Calculated properties

Task: estimate the MS-B86bl result for AgTiZr (space group P4/nmm).
Answer: density of states within about 0.4 eV of the Fermi level 0.871 states/eV per atom

Task: estimate the HSE06 hybrid DFT result for a Ga-for-Pt substitution (next to 4 Al and 8 Pt) in AlPt6Sc (space group P4/mmm) (on 1 of 24 sublattice sites).
Answer: density of states within about 0.4 eV of the Fermi level 0.352 states/eV per atom

Q: What does DFT-LDA give for a Zn-for-Si substitution in TiSi2 (space group P3212) (on 1 of 18 sublattice sites)?
A: The density of states within about 0.4 eV of the Fermi level is 0.514 states/eV per atom.

Q: What does r2SCAN meta-GGA give for Ru substituting for Fe in Y2NbFeSi2 (space group P-4m2) (1 in 4) (remark: doubtful)?
A: The density of states within about 0.4 eV of the Fermi level is 0.652 states/eV per atom and the net spin moment of the cell is 6.755 μB.